With HISS + transition-state theory with r²SCAN prefactors, we obtain for H interstitial in amorphous In-Ga-Zn-O (In:Ga:Zn = 1:1:2) (N = 162 atoms, sample 6) (remark: a learned potential made the glass; the activation energy is too high, to judge by measurements) a diffusion activation energy of the defect (charge state +1, 100–400 °C) of 1.27 eV and a log D$_{0}$ (base 10, D$_{0}$ in cm²/s) from the Arrhenius relation D = D$_{0}$ exp(-E$_{a}$/kT), q = +1, 100 to 400 °C of -1.3.

Calculations on indium-site tungsten (WIn) in ZnInGaO$_{4}$ (R3m) with r2SCAN yield a tungsten Bader net charge at a total defect charge of +3 of 3.18 e, a tungsten Bader net charge at a total defect charge of +2 of 2.86 e and a tungsten Bader net charge at a total defect charge of +1 of 2.47 e.